An O atom (neighbours Ga at 1.83 Å (which has 4 O), Ga at 1.92 Å (4 O), In at 2.06 Å (5 O); 1.38 Å from the defect) at an O vacancy (charge +2; the missing O was bonded to 1 In, 2 Ga and 1 Zn; nearest metals Ga at 2.1 Å, Ga at 2.2 Å, In at 2.5 Å, Zn at 2.8 Å and Ga at 3.7 Å) in amorphous InGaZnO4 of low density (5.53 g/cm³) was studied in r²SCAN with a full core hole (remark: such values missed their lab check; a learned potential made the glass), where its defect-induced shift of the same atom's O K-edge onset equals 0.62 eV and its centre-of-gravity shift of the O K-edge absorption spectrum with respect to the same atom in the defect-free cell equals 0.56 eV.
gaseous OsF3⁻ (quintet, anion of: osmium trifluoride) was studied in ωB97M-V//ωB97X-D3(BJ), where its Eel(S = 1) − Eel(S = 2) equals 0.27 eV.
Within transition-state theory on rev-vdW-DF2//r²SCAN+rVV10, the reaction O-H* + Si(nBu)(OH)3 → O-Si(nBu)(OH)2* + H2O (Si(nBu)(OH)3 = butyltrihydroxysilane) on a-SiO₂ (4.1 OH/nm²) (1.45 nm² cell, gas at 10 Pa) (remark: this method missed its lab check on sticking probabilities; one patch of a glass that a learned potential made; the slab has a lower form; with estimated vibrations) is found to have a log10(net TOF / s⁻¹) at 150 °C, without competing reactions of -3.0, a log10(net TOF / s⁻¹) at 250 °C, without competing reactions of -3.2, a log10(net TOF / s⁻¹) at 350 °C, without competing reactions of -3.3 and a log10(net TOF / s⁻¹) at 450 °C, without competing reactions of -3.4.
A surface O atom (bonded to H and Ti, and to Ti of the adsorbate; 0.5 Å above the adsorbate-free surface's top heavy atom) beside the adsorbed product of the step O-TiCl3* + H2O → O-TiCl2(OH)* + HCl (earlier: TiCl4 binds at O-H and loses Cl as HCl) on hydroxylated anatase TiO2(001), with 4.7 terminal OH per nm² (coverage 0.78 per nm²) was studied in r²SCAN on r²SCAN+rVV10 geometries (remark: the real surface's full reconstruction is left out; the product may have lower forms), where its Bader charge on O in the ground state equals -1.28 e and its Bader charge of O with the core hole (hole charge included) equals -0.80 e.
Within DFT (PBEsol), interstitial N in a stack of amorphous HfO2 and amorphous SiO2 between TiN(001) electrodes with 1.7 more O per nm² (2.1 Å from the electrode's outer plane at interface 1 (with the amorphous HfO2), 8.6×10¹³ per cm²) (remark: one site in one model; the defect moves or rebonds away from this site) is found to have a defect-to-electrode electron transfer (Bader charge analysis) of -1.20 and a Bader charge of the N atom of -1.54 e.
Within PBEsol (partly with r²SCAN force constants) + T-matrix and Boltzmann transport, interstitial O (Oᵢ) in beta-N₄Si₃ (No. 176) (charge -2, no free-carrier scattering, 1e20 defects/cm³, averaged over directions) (remark: the same calculation in r2SCAN missed its lab check on dopants that give free carriers; the defect's scattering is probably a little low; this method makes the pure crystal's conductivity far too high) is found to have a defect contribution to the thermal resistivity at 300 K of 4.9 m K/kW.
the reaction Ru(cyclo[C(CH2CH3)CCHCHCH])(dmpd)* → Ru(dmpd)* + cyclo[C(CH2CH3)CCHCHCH]* on Ru(10-15) (dmpd: 2,4-dimethylpentadienyl) was studied in r²SCAN+rVV10//rev-vdW-DF2 (remark: this method puts whole depositions too far uphill), where its reaction energy with each species adsorbed separately equals -0.62 eV.
A Zn atom (bonded to 4 O; 2.61 Å from the defect) at an O vacancy (charge 0; the missing O was bonded to 1 In, 1 Ga and 2 Zn; nearest metals Zn at 1.8 Å, Ga at 2.1 Å, In at 2.5 Å, Zn at 2.6 Å and Zn at 2.9 Å) in a-In–Ga–Zn–O with cation ratio In:Ga:Zn = 1:1:2 was studied in LAK on r²SCAN geometries (remark: such values missed their lab check; a learned potential made the glass), where its C_Q(⁶⁷Zn) equals 41.6 MHz.
Within PBEsol ΔSCF on r²SCAN+rVV10 geometries, a surface Hf atom (bonded to 6 O, and to F of the adsorbate; 0.9 Å below the adsorbate-free surface's top heavy atom; one of 2 alike) beside reacted hexafluorobutadiene (split into C4F5 (on Hf and O) and F (on Hf)) on bare m-HfO₂(1̄11) surface (coverage 0.76 per nm²) (remark: its lab check passed, but had no case like this; other products may be lower; less sure for a transition metal in a compound) is found to have a Hf 4f7/2 binding energy shift relative to the substrate peak of 0.15 eV.
HfCl₄ adsorbed on fluorinated wurtzite ZnO(0001), with 5.6 bridging F per nm² (coverage 0.92 per nm², intact) was studied in rev-vdW-DF2//r²SCAN+rVV10 (remark: not checked against measurements; the slab has an unscreened polarization field; a bond of the surface opens), where its adsorption energy (negative if bound) equals -2.52 eV.
Within ωB97M-V//ωB97X-D3(BJ), the gas-phase dissociation InEtCl2⁺ → InEtCl⁺ + Cl (remark: not checked against measurements) is found to have a fragmentation energy at 0 K of 1.44 eV.
Within r²SCAN-D4//ωB97X-D3(BJ), the gas-phase dissociative electron attachment e⁻ + TaEtCl4 → TaCl4 + C2H5⁻ (remark: not checked against measurements) is found to have a thermodynamic threshold (T = 0 K) of 2.55 eV.
the gas-phase dissociative ionization e⁻ + InMe(OH) → InMe + OH⁺ + 2 e⁻ was studied in PBE0-D3(BJ)//ωB97X-D3(BJ) (remark: not checked against measurements), where its thermodynamic threshold (T = 0 K) equals 15.38 eV.
Within HSE06 on r²SCAN+rVV10 geometries, the perovskite compound SrTiO₃ ((110) film at +2% biaxial strain, space group Cc) (remark: not checked against measurements) is found to have a calculated bandgap of 3.7 eV.
Within CCSD(T)//ωB97X-D3(BJ), the reaction CF₃O(g) + e⁻ → CF₃⁺(g) + O(g) + 2e⁻ (parent molecule: trifluoromethoxy radical) (remark: not checked against measurements) is found to have a thermodynamic threshold (T = 0 K) of 13.18 eV.
clean TiN(100) with adsorbed COS (coverage 0.86 per nm², intact) was studied in r²SCAN+rVV10, where its surface distortion energy equals 0.69 eV, its distortion energy of the adsorbate, E_dist,ads equals 2.56 eV, its interaction term of the adsorption energy, with adsorbate and surface in their deformed geometries equals -4.77 eV, its nonlocal dispersion contribution to the adsorption energy equals -0.30 eV, its ΔZPE of adsorption equals 0.04 eV and its harmonic wavenumber of the highest-frequency adsorbate mode equals 1369 cm⁻¹.
Within DFT (r2SCAN), a free-standing [111] NW (diameter 0.47 nm) of Ag (No. 225) (7 atoms per repeat, 300 K, current along the wire) (remark: not checked against measurements; magnetic here, unlike the bulk, perhaps spuriously; another spin state competes; very sensitive to the Fermi level) is found to have a Sharvin conductance of 1.08 G₀, a Sharvin conductance per unit area of 0.490 ×10¹⁵ S/m², a ballistic conductance per unit area normalised by its bulk value of 0.567, a ratio of electrical conductivity to that of the bulk for a common constant relaxation time of 0.110 and a majority-spin ballistic conductance fraction G_maj/(G_maj + G_min) of 7.0 %.
[Ga(H₂PO₄)₂(H₂O)₄]⁺ in aqueous solution (octahedral, singlet, ligand bound by 2 phosphoryl O, protonated at phosphoryl O ×4; ligand, in any protonation state: phosphate) was studied in ωB97M-V/SMD//B3LYP-D4 with no outer waters, where its energy of the highest occupied molecular orbital equals -11.107 eV, its E_LUMO (possibly a diffuse state) equals 0.317 eV, its Gibbs energy of solvation in a continuum solvent equals -448.8 kJ/mol and its total dipole moment (COM origin) equals 22.71 D.
Within ωB97M(2)//PBE0-D3(BJ), gaseous WOBr is found to have an energy of the broken-symmetry doublet relative to the quartet of 53.0 kJ/mol.
a pair of neutral H and Xe atoms in vacuum (lowest electronic state found, relative to the separate atoms) was studied in scalar-relativistic MP2 (remark: not checked against measurements), where its interaction potential at an internuclear distance of 0.6 Å equals 85.61 eV, its interaction potential at an internuclear distance of 0.7 Å equals 54.47 eV, its interaction potential at an internuclear distance of 0.8 Å equals 35.09 eV, its interaction potential at an internuclear distance of 0.9 Å equals 22.87 eV, its interaction potential at an internuclear distance of 1 Å equals 15.22 eV and its interaction potential at an internuclear distance of 1.1 Å equals 10.47 eV.
the bcc Mo(110) / L12 Al3Lu(111) junction (listed from the bottom up, matched at 18:4 surface cells, strained by up to 2.3%, close-packed rows parallel) was studied in PBEsol + Landauer transport (remark: the same calculation in r2SCAN missed its lab check on sharp joins of pure metals; an idealized interface), where its resistance-area product equals 1.58 fΩ m², its mean electron reflectivity seen from the lower Mo equals 71.6 %, its mean reflection probability, electrons incident from upper Al₃Lu equals 38.5 % and its Landauer G/A equals 0.3496 ×10¹⁵ S/m².
single niobium adatom on suspended monolayer GaSe without defects was studied in rev-vdW-DF2 on r²SCAN+rVV10 geometries (remark: not checked against measurements; the top is a crossing of two electronic states; a trap on the path costs more to leave; the highest hop lies on one face, not in the crossing; this method shows no barrier at that structure), where its energy barrier for passing through the monolayer from the landing site equals -0.07 eV.
LuPd₂Si₂ (No. 139) ((101) top surface, current in that plane and perpendicular to [010], single crystal with fully diffuse surfaces) was studied in r²SCAN + a Boltzmann size-effect model (remark: not checked against measurements; its bulk resistivity comes from a calculation that missed its lab check), where its electrical resistivity as a 5 nm thin film at 295 K equals 18.1 uOhm cm, its electrical resistivity as a 10 nm thin film at 295 K equals 14.6 uOhm cm and its electrical resistivity as a 20 nm thin film at 295 K equals 12.8 uOhm cm.
Within DFT (PBEsol), Pca21-phase ZrO₂ doped with 6.25% Y and 3.12% Ti (cation-site basis) and containing 1.56% compensating O vacancies (O-site basis) (stress-free, one quasi-random Zr29Y2TiO63 cell, uniform polarization reversal through the tetragonal structure) (remark: not checked against measurements) is found to have a transition-state energy for polarization switching, relative to the initial polar state of 21.4 meV per formula unit, an energy of the switched state relative to the initial state, with the dopant sites unchanged of 0.3 meV per formula unit and a spontaneous polarization Ps (half the switched charge along c) of 48.8 μC/cm2.
Within DFT (PBEsol), Be-substituted wurtzite ZnO (25% cation-site substitution) ((0001) film at -2% biaxial strain, one quasi-random Zn36Be12O48 cell, single domain) (remark: not checked against measurements; linear only in small strains) is found to have a 33 component of the piezoelectric stress tensor e of 0.66 C/m2, a 31 component of the piezoelectric stress tensor e of -0.78 C/m2, a 15 component of the piezoelectric stress tensor e of -0.53 C/m2 and a piezoelectric modulus e31,f of a laterally clamped film of -1.06 C/m2.
Within DFT (r2SCAN), NZr (No. 225) (in shear on (001) along [110], other stresses relaxed) (remark: this method missed its lab check) is found to have a τ_ideal (true shear stress, first peak) of 29.6 GPa and a ratio of ideal shear strength to shear modulus of 0.234.
Within ωB97M-V//r²SCAN+rVV10, Ru(EtCp)2 adsorbed on AlN(0001), with NH2 on three in four of the top Al atoms and NH3 on the rest (coverage 1.00 per nm², intact) (remark: not checked against measurements; the slab has an unscreened polarization field) is found to have an adsorption energy (negative if bound) of -0.84 eV.
Within RPBE//r²SCAN+rVV10, the reaction Zr* + 4 F* + 4 HI(g) → Zr vacancy + ZrI4(g) + 4 HF(g) at a top Zr atom (originally bonded to already come out onto the surface, 6.4 Å from its site, and has 6 F) on fluorinated (1̄11) surface of monoclinic ZrO₂ with 18.0 F atoms per nm² (in a rebuilt form of the surface, 1.33 nm² cell) (remark: r2SCAN+rVV10 missed its lab check on which materials etch; the surface has many rebuilt forms, and lower ones may exist; the surface is metastable, as it has a lower form) is found to have an energy change of the overall reaction per etched atom of 2.30 eV.
the gas-phase reaction [Y(tBu)3]2 → 2 Y(tBu)3 was studied in PBE0-D3(BJ) (remark: not checked against measurements), where its ΔH_298K of dissociation equals 181.2 kJ/mol and its molar reaction entropy Δ_rS_m at 298 K and 1 bar equals 248 J/(mol K).
Within HISS, a Si vacancy (V_Si) in N₂OSi₂ (No. 36) (net spin 0 μB at charge -2 and 1 μB at charge -3, in a metastable form at charge -3) (remark: a lower electronic state was found; such values missed their lab check) is found to have a relaxation energy in charge state -2, from the equilibrium geometry of charge state -3 of 3.10 eV and a relaxation energy in charge state -3, from the equilibrium geometry of charge state -2 of 3.82 eV.
Within B2GP-PLYP-D3(BJ)//ωB97X-D3(BJ), gaseous COBr2 (name: carbonyl bromide) is found to have an ionisation energy (vertical) of 10.91 eV.
Within r²SCAN+rVV10, one H2 molecule in a-Ga₂O₃ (at one cell's bottleneck, in a ring of 4 Ga and 4 O atoms, centred 1.98 Å from the nearest atom of the undisturbed glass, closest contact H to O 1.89 Å, at the transition state) (remark: a learned potential made the glass; for the intact gas, which may also react with the glass) is found to have a largest harmonic wavenumber of the guest species with the host immobilized of 4280 cm⁻¹, a 2nd highest harmonic frequency from the guest-only partial Hessian of 1030 cm⁻¹, a 3rd largest harmonic wavenumber of the guest species with the host immobilized of 960 cm⁻¹, a harmonic wavenumber ν̃ of the 4th highest guest mode in a rigid glass matrix of 750 cm⁻¹ and a harmonic wavenumber ν̃ of the 5th highest guest mode in a rigid glass matrix of 610 cm⁻¹.